rev-vdW-DF2//r2SCAN+rVV10 run on amorphous HfO2 with 6.7 OH per nm², reaction O-H* + HfCp(OMe)3 → O-Hf(OMe)3* + CpH (HfCp(OMe)3 = (cyclopentadienyl)trimethoxohafnium) at a full inhibitor layer of butanethiol (bound by BuSH + OH* → C4H9S* + H2O; 3.3 per nm²), 1.19 nm² cell (remark: not checked against measurements; one patch of a glass that a learned potential made) finished: transition-state energy (relative to the separated reactants) = 0.80 eV, activation barrier (from the adsorbed state) = 1.45 eV, shift of the transition-state energy by the inhibitor (inhibited less uninhibited surface, each at its best site) = 2.08 eV, reaction energy (from the separated reactants to the adsorbed products) = 0.24 eV, reaction energy (from the separated reactants to the separated products) = 0.62 eV
r2SCAN+rVV10 run on bare W(110) slab, reaction [C6H5N]H* + Ta(NMe2)5 → [C6H5N]Ta(NMe2)4* + HNMe2 (Ta(NMe2)5 = pentakis(dimethylamido)tantalum) at a full inhibitor layer of aniline (bound by aniline → C6H6N* + ½ H2; 2.7 per nm²), 1.48 nm² supercell (remark: not checked against measurements) finished: transition-state energy (relative to the separated reactants) = 0.93 eV, activation barrier (from the adsorbed state) = 1.96 eV, reaction energy (from the separated reactants to the adsorbed products) = 0.34 eV, reaction energy (from the separated reactants to the separated products) = 0.62 eV